rhombohedral lanthanum aluminate in R-3c, #167, diffusion of O-site Cl via O vacancies, path: the lowest for long-range travel, charge +3 by r2SCAN (remark: rough, as the host's stress is far from linear; the pair may not be bound; a rival form or path lies close; an unconfirmed saddle; not checked against measurements) => activation volume for migration (positive when the barrier increases with pressure) 2.3 Å3, slope of migration energy vs. tensile biaxial strain in the (001) plane -85 meV/%, min. dE_m/dε over orientations (uniaxial stress ∥ [100], tensile ε > 0) -64 meV/%, highest change in migration barrier per unit tensile strain over all orientations, uniaxial stress along [100] 16 meV/%
α-alumina in R-3c, #167, C–Ge complex (C_Al–Ge_Al), charge -1, spin 1/2, about C3 symmetry, nucleus: Al with 6 O at 1.84 to 2.00 Å, 4.4 Å from the atom with the most spin, mean of 3 alike by r2SCAN on HSE06 geometries (remark: this charge is never the stable one) => ²⁷Al C_Q 3.07 MHz, net spin within the atom's Voronoi cell 0.002 electrons
SiCl3CH2CHCH2* dissociation to SiCl2CH2CHCH2* + Cl* on the CoSi2(110) surface exposing both Co and Si by RPBE//rev-vdW-DF2 => intrinsic activation energy of the surface step, from the adsorbed reactant 0.71 eV, TS energy vs. gas-phase reactant 0.69 eV
a-InZnO (In:Zn = 1:5), O atom (bonded to 2 In and 2 Zn; 2.68 Å from the defect) at interstitial H (charge +1; as a hydroxyl; nearest metals Zn at 2.2 Å, Zn at 2.3 Å, Zn at 2.4 Å, Zn at 2.5 Å and Zn at 2.6 Å) by r2SCAN (remark: such values missed their lab check; a learned potential made the glass) => ¹⁷O quadrupolar coupling constant C_Q -2.86 MHz, asymmetry η_Q of the quadrupole coupling tensor 0.84
clean, 2×1-reconstructed (001) face of silicon, band of the symmetric B-H stretch of BH2 bonded to Si (one mode per cell) at the reacting site after the step BH3(g) → BH2* + H* (at the two atoms of one dimer (bare Si and bare Si)), cell covering 2.4 square nanometres by r2SCAN+rVV10 (remark: not checked against measurements; the product may have lower forms) => IR intensity per cell from the dynamic dipole normal to the surface 25 km/mol
bare, unpassivated (001) surface of the C54 polymorph of TiSi2, surface Ti atom (bonded to 8 Si, and to P of the adsorbate; level with the adsorbate-free surface's top heavy atom) beside reacted PCl3 (split into P (on Si and Ti) and 3 × Cl (on Ti)), at a coverage of 0.64/nm² by PBEsol ΔSCF on r2SCAN+rVV10 geometries (remark: its lab check passed, but had no case like this; the thin slab distorts; the surface is metastable, as it has a lower form; other products may be lower) => titanium 2p3/2 core-electron binding energy shift (ΔCEBE) from the same level in the substrate 0.44 eV
hydroxylated monoclinic HfO2(-111), with 2.3 terminal OH and 2.3 bridging OH per nm², C atom (in C4H12N2Sb; bonded to 3 H and N; 1.2 Å above the adsorbate-free surface's top heavy atom) of the adsorbed product of the step O-H* + Sb(NMe2)3 → O-Sb(NMe2)2* + HNMe2, coverage 0.76 per nm² by r2SCAN ΔSCF on r2SCAN+rVV10 geometries (remark: not checked against measurements; the product may have lower forms; less sure, as electrons probably drifted into a level that the hole pulls down) => core-level C 1s binding-energy shift (relative to C bonded to 3 H and N in gaseous Sb(NMe2)3) -0.49 eV, final-state (screening) part of the C 1s shift (relative to C bonded to 3 H and N in gaseous Sb(NMe2)3) -1.16 eV
TiN(111), with a full layer of NH in the places of the next N, O atom (bonded to O, and to Ti of the surface; one of 2 alike) of intact adsorbed O3, coverage 1.08 per nm² by r2SCAN+rVV10 (remark: an idealized termination; at best metastable, as a reacted form is lower; a bond of the surface opens) => bonded O–O distance 1.45 Å, adsorbate–surface O–Ti bond length 1.95 Å, Δz above the uppermost heavy atom of the adsorbate-free surface 2.5 Å
V_O defect in the interface region of HfO2 on GaN(0001), 0.8 Å into the amorphous HfO2 from interface 1, the Ga face, (0001), of GaN against HfO2, at a site bonded to 1 Ga + 2 Hf, Fermi level at the VBM of GaN, against O2 molecules by HSE06 (remark: one site in one model; not checked against measurements) => formation energy for a defect charge of -1 9.23 eV, formation energy for a defect charge of -2 13.47 eV
isolated Ni(ads) at step B (triangular microfacet) of Pd(111) by transition-state theory on r2SCAN+rVV10 with PBEsol's prefactor (remark: this method missed its lab check on barriers; the slab's magnetism may be an artefact; only a scale, as the barrier is under 3 kT) => on-terrace surface-diffusion hopping rate per path at 400 °C 1.5e+11 s⁻¹
H3PO4-induced splitting of the Si–N bond in a water-solvated silicon nitride cluster (Si(NH2)2(OH)-NHSiH3), 3 additional explicit water molecules, 1 M etchant, associative mechanism by PBE0-D3(BJ)/SMD//B3LYP-D4 (remark: this method missed its lab check; probably overstates the barrier, as another protonated group would leave first; ωB97M-V's Si-N barriers are far below those from measured etch rates) => Gibbs energy of activation at 25 °C taken as the largest increase from the reactants or any preceding minimum 52.6 kJ mol⁻¹, log10 of the reaction rate per bond in 1/s from the Eyring equation at 25 °C with 1 M etchant 3.6
As-doped ZnO (P63mc, 2.78% of Zn sites substituted, 1.2×10²¹ cm⁻³), neutral dopants repeated periodically, r2SCAN lattice constants of the undoped host, site symmetry m (C_s), SOC neglected by TASK on r2SCAN geometries (remark: not checked against measurements; another form is close in energy, and other methods may prefer it) => change in VBM energy due to doping, with the host atom cores as reference 0.006 eV, unfolded spectral weight of the valence band maximum 81 %, As character at the top of the valence band 0.1 %, doping-induced conduction band edge shift (aligned at the host cores) 0.167 eV, spectral weight retained by the conduction band edge 85 %, As share of the CB edge 4.1 %
single Ir interstitial in amorphous sp² BN, charge state +1, averaged over cells by r2SCAN (remark: the glass is a bond-switching model) => q_Bader(Ir) at the migration saddle 0.24 e, total magnetisation at the diffusion saddle point 0.0 μB, nearest-neighbour distance of Ir at the migration saddle point 2.02 Å, E_strain(TS) of the amorphous host, migration 0.06 eV
m-zirconia, Ga–Nb complex (Ga_Zr–Nb_Zr), charge -1, spin 1/2, about C1 symmetry, nucleus: O with 1 Nb at 2.00 Å and 2 Zr at 2.10 to 2.14 Å, 2.0 Å from the atom with the most spin by DD-PBE0 on HSE06 geometries => a_iso(¹⁷O) 3.85 MHz, anisotropic ¹⁷O hyperfine coupling constant b (A∥ = a + 2b) -3.53 MHz, net spin within the atom's Voronoi cell 0.025 electrons
the reaction TaH3Cp2(g) + 2 SiCl4(g) + 25/6 H2(g) → TaSi2(s) + 10/3 CH3CCH(g) + 8 HCl(g) by optB88-vdW//rev-vdW-DF2 (remark: this method missed its lab check, putting depositions too far uphill) => reaction energy without zero-point or thermal corrections 10.20 eV, reaction Gibbs energy at 200 °C with all gaseous species at partial pressures of 1 bar 6.49 eV, reaction Gibbs energy at 300 °C with all gaseous species at partial pressures of 1 bar 5.72 eV, reaction Gibbs energy at 400 °C with all gaseous species at partial pressures of 1 bar 4.95 eV
short-circuited TiN(111)/wz-Al0.67Sc0.33N(0001)/TiN(111) heterostructure with each electrode terminated by its Ti plane, 8 cation planes thick, ordered alloy with zigzag chains of the rarer cation, rock-salt TiN strained to fit the film, abrupt single-domain model, polarized from bottom to top, with one N vacancy in the layer of cation plane 6 from the bottom, one per 55 Å², neutral cell, planes counted from the interface that the polarization points away from by r2SCAN+rVV10 (remark: not checked against measurements; the electrode is strained by up to 5.6%) => N(E_F) in cation plane 1 0.048 per eV per cation, N(E_F) in cation plane 2 0.0080 per eV per cation, N(E_F) in cation plane 3 0.00085 per eV per cation, N(E_F) in cation plane 4 0.00016 per eV per cation, N(E_F) in cation plane 5 0.00014 per eV per cation, N(E_F) in cation plane 6 0.00075 per eV per cation